We ran LDA on polar orthorhombic (Pca21) ZrO2 with Si on 3.12% of the cation sites and Sn on 3.12% of the cation sites (stress-free, one quasi-random Zr30SiSnO64 cell) (remark: not checked against measurements) and found that its mean optical dielectric constant is 5.43.
When HfO2 in the tetragonal P42/nmc structure with Tb replacing 6.25% of the cations, charge-balanced by vacancies on 1.56% of the O sites (zero stress, one Hf30Tb2O63 special quasirandom structure (SQS)) is calculated with r²SCAN (remark: not checked against measurements; the tetragonal cell is distorted, and is tetragonal only on average; the atoms moved further after the cell was relaxed, which leaves some stress), the mean optical dielectric constant is 4.66.
When tetragonal (P42/nmc) ZrO2 with Nd on 6.25% of the cation sites and compensating vacancies on 1.56% of the O sites (clamped to the polar phase's (001) plane at 0% biaxial strain, in its own lowest orientation, one quasi-random Zr30Nd2O63 cell) is calculated with r²SCAN (remark: not checked against measurements), the mean optical dielectric constant is 4.98.
We ran GGA-PBEsol on monoclinic (P21/c) Hf0.5Zr0.5O2 with Gd on 12.5% of the cation sites, Si on 6.25% of the cation sites and compensating vacancies on 3.12% of the O sites (stress-free, one quasi-random Hf13Zr13Gd4Si2O62 cell) (remark: not checked against measurements) and found that its mean optical dielectric constant is 4.85.
When Pca2₁ ZrO2 with 3.12% Al on cation sites and 1.56% Cl on anion sites (zero stress, one Zr31AlO63Cl special quasirandom structure (SQS)) is calculated with r²SCAN (remark: not checked against measurements), the mean optical dielectric constant is 4.99.
We ran r2SCAN+rVV10 on t-phase Hf0.5Zr0.5O2 (space group P42/nmc) with 6.25 cation% Y and 6.25 cation% P (zero stress, one Hf14Zr14Y2P2O64 special quasirandom structure (SQS)) (remark: not checked against measurements; the tetragonal cell is distorted, and is tetragonal only on average) and found that its mean optical dielectric constant is 4.71.
When t-ZrO2 (space group P42/nmc) co-doped with 3.12% La and 3.12% Sc on cation sites plus 1.56% compensating V_O per O site (zero stress, one Zr30LaScO63 special quasirandom structure (SQS)) is calculated with GGA-PBEsol (remark: not checked against measurements), the mean optical dielectric constant is 5.52.
We ran GGA-PBEsol on HfO2 in the tetragonal P42/nmc structure with Li replacing 6.25% of the cations, charge-balanced by vacancies on 4.69% of the O sites (zero stress, one Hf30Li2O61 special quasirandom structure (SQS)) (remark: not checked against measurements; the tetragonal cell is distorted, and is tetragonal only on average) and found that its mean optical dielectric constant is 4.94.
When tetragonal (P42/nmc) Hf0.5Zr0.5O2 with Ba on 6.25% of the cation sites and Nb on 12.5% of the cation sites (stress-free, one quasi-random Hf13Zr13Nb4Ba2O64 cell) is calculated with GGA-PBEsol (remark: not checked against measurements; the tetragonal cell is distorted, and is tetragonal only on average; the cell is held, and may deform if free), the mean optical dielectric constant is 5.40.
We ran GGA-PBEsol on ZrO2 in the tetragonal P42/nmc structure with Al replacing 12.5% of the cations, charge-balanced by vacancies on 3.12% of the O sites (film constrained in plane to the (001) net of the polar phase, biaxially strained by 0%, own lowest-energy orientation, alloy modeled by one Zr28Al4O62 SQS) (remark: not checked against measurements; the tetragonal cell is distorted, and is tetragonal only on average) and found that its mean optical dielectric constant is 5.23.
When tetragonal (P42/nmc) HfO2 with La on 3.12% of the cation sites, Y on 3.12% of the cation sites and compensating vacancies on 1.56% of the O sites (stress-free, one quasi-random Hf30LaYO63 cell) is calculated with r²SCAN (remark: not checked against measurements; the tetragonal cell is distorted, and is tetragonal only on average), the mean optical dielectric constant is 4.68.
We ran HSE on monoclinic P21/c Hf0.25Zr0.75O2 doped with 6.25% Ti on the cation sites (zero stress, one Zr23Hf7Ti2O64 special quasirandom structure (SQS)) (remark: not checked against measurements) and found that its mean optical dielectric constant is 4.53.
When t-phase HfO2 (space group P42/nmc) with 3.12 cation% Sr and 3.12 cation% Mo (zero stress, one Hf30SrMoO64 special quasirandom structure (SQS)) is calculated with GGA-PBEsol (remark: not checked against measurements; the tetragonal cell is distorted, and is tetragonal only on average; the cell is held, and may deform if free), the mean optical dielectric constant is 5.19.
When tetragonal (P42/nmc) Hf0.5Zr0.5O2 with Ti on 12.5% of the cation sites (clamped to the polar phase's (001) plane at -2% biaxial strain, in its own lowest orientation, one quasi-random Hf14Zr14Ti4O64 cell) is calculated with r²SCAN (remark: not checked against measurements; the tetragonal cell is distorted, and is tetragonal only on average), the mean optical dielectric constant is 4.99.
When ZrO2 in the tetragonal P42/nmc structure with Pr replacing 12.5% of the cations, charge-balanced by vacancies on 3.12% of the O sites (zero stress, one Zr28Pr4O62 special quasirandom structure (SQS)) is calculated with GGA-PBEsol (remark: not checked against measurements), the mean optical dielectric constant is 5.45.
We ran r²SCAN on polar orthorhombic (Pca21) Hf0.5Zr0.5O2 with Al on 6.25% of the cation sites and P on 6.25% of the cation sites (zero stress, one Hf14Zr14Al2P2O64 special quasirandom structure (SQS)) (remark: not checked against measurements) and found that its mean optical dielectric constant is 4.62.
When tetragonal (P42/nmc) HfO2 with Ho on 6.25% of the cation sites and compensating vacancies on 1.56% of the O sites (stress-free, one quasi-random Hf30Ho2O63 cell) is calculated with GGA-PBEsol (remark: not checked against measurements), the mean optical dielectric constant is 5.13.
When monoclinic (P21/c) HfO2 with La on 12.5% of the cation sites and Mo on 6.25% of the cation sites (stress-free, one quasi-random Hf26La4Mo2O64 cell) is calculated with r²SCAN (remark: not checked against measurements; the monoclinic phase is strongly distorted), the mean optical dielectric constant is 4.68.
We ran r2SCAN+rVV10 on monoclinic (P21/c) ZrO2 with N on 1.56% of the anion sites and H on 1.56% of the anion sites (relaxed lattice, Zr32O62NH simulation cell) (remark: not checked against measurements) and found that its mean optical dielectric constant is 4.95.
When Ge-doped t-Hf0.75Zr0.25O2 (P42/nmc, 6.25% Ge on cation sites) (zero stress, one Hf23Zr7Ge2O64 special quasirandom structure (SQS)) is calculated with LDA (remark: not checked against measurements; the cell is held, and may deform if free), the mean optical dielectric constant is 5.24.
We ran r2SCAN+rVV10 on P42/nmc-phase ZrO2 whose cation sites are 6.25% Al and whose anion sites are 3.12% H (zero stress, one Zr30Al2O62H2 special quasirandom structure (SQS)) (remark: not checked against measurements) and found that its mean optical dielectric constant is 5.01.
When Pca2₁ HfO2 with 6.25% Y on cation sites and 3.12% H on anion sites (zero stress, one Hf30Y2O62H2 special quasirandom structure (SQS)) is calculated with r²SCAN (remark: not checked against measurements), the mean optical dielectric constant is 4.68.
We ran LDA on tetragonal (P42/nmc) ZrO2 with Sc on 12.5% of the cation sites and compensating vacancies on 3.12% of the O sites (clamped to the polar phase's (111) plane at -2% biaxial strain, in its own lowest orientation, one quasi-random Zr28Sc4O62 cell) (remark: not checked against measurements) and found that its mean optical dielectric constant is 5.48.
We ran r2SCAN+rVV10 on HfO2 (polar orthorhombic Pca2₁) doped with Tb on 18.8% of the cation sublattice and charge-balanced by vacancies on 4.69% of O sites (zero stress, one Hf26Tb6O61 special quasirandom structure (SQS)) (remark: not checked against measurements; the polar phase is strongly distorted) and found that its mean optical dielectric constant is 4.57.
We ran r²SCAN on monoclinic HfO2 (P21/c) alloyed with Y and V at 3.12% and 3.12% of the metal sites, respectively (zero stress, one Hf30YVO64 special quasirandom structure (SQS)) (remark: not checked against measurements) and found that its mean optical dielectric constant is 4.66.
When monoclinic HfO2 (P21/c) alloyed with Ba and W at 6.25% and 6.25% of the metal sites, respectively (zero stress, one Hf28Ba2W2O64 special quasirandom structure (SQS)) is calculated with r2SCAN+rVV10 (remark: not checked against measurements), the mean optical dielectric constant is 4.64.
When C-doped Pca2₁ HfO2 with C substituting on 1.56% of the anion sublattice and compensating O vacancies on 1.56% of O sites (relaxed lattice, Hf32CO62 simulation cell) is calculated with HSE (remark: not checked against measurements), the mean optical dielectric constant is 4.53.
We ran r²SCAN on monoclinic ZrO2 (P21/c) alloyed with Ca and Nb at 6.25% and 12.5% of the metal sites, respectively (zero stress, one Zr26Nb4Ca2O64 special quasirandom structure (SQS)) (remark: not checked against measurements) and found that its mean optical dielectric constant is 4.95.
When tetragonal (P42/nmc) Hf0.5Zr0.5O2 with Ba on 6.25% of the cation sites and compensating vacancies on 3.12% of the O sites (clamped to the polar phase's (111) plane at 0% biaxial strain, in its own lowest orientation, one quasi-random Hf15Zr15Ba2O62 cell) is calculated with GGA-PBEsol (remark: not checked against measurements; the tetragonal cell is distorted, and is tetragonal only on average), the mean optical dielectric constant is 5.25.
We ran GGA-PBEsol on cation-anion co-doped m-ZrO2 (P21/c), Y on 6.25% of cation sites, Cl on 3.12% of anion sites (zero stress, one Zr30Y2O62Cl2 special quasirandom structure (SQS)) (remark: not checked against measurements) and found that its mean optical dielectric constant is 5.33.
We ran HSE on Ag-doped m-Hf0.5Zr0.5O2 (P21/c), 6.25 cat% Ag, with 4.69% compensating O vacancies (zero stress, one Hf15Zr15Ag2O61 special quasirandom structure (SQS)) (remark: not checked against measurements) and found that its mean optical dielectric constant is 4.35.
We ran GGA-PBEsol on tetragonal (P42/nmc) ZrO2 with N on 1.56% of the anion sites and Cl on 1.56% of the anion sites (stress-free, Zr32O62NCl cell) (remark: not checked against measurements; the tetragonal cell is distorted, and is tetragonal only on average) and found that its mean optical dielectric constant is 5.60.